| compound | space group | theory | result |
|---|---|---|---|
| Ba2Ca3Rh2 | C2/m | DFT (r2SCAN) | K_0 23 GPa |
| TiRuIrGa | F-43m, cubic | r2SCAN + SOC | valence-band split-off energy 0.053 eV; VB spin splitting 21 meV; conduction-electron spin splitting 0.00 meV |
| C18H18ClN3O4 | P1, triclinic | r2SCAN+rVV10 | N 2p PDOS per atom integrated over occupied states 3.6; N 2p-band center vs. VBM (occupied states) -5.00 eV; Cl 3p PDOS per atom integrated over occupied states 5.0; Cl 3p-band center vs. VBM (occupied states) -3.09 eV |
| ZrAgInSn | Pmmm, orthorhombic | DFT (r2SCAN) | reflectance (λ = 450 nm) 54 %; reflectance (λ = 550 nm) 55 %; reflectance (λ = 633 nm) 56 %; reflectance (λ = 650 nm) 56 % |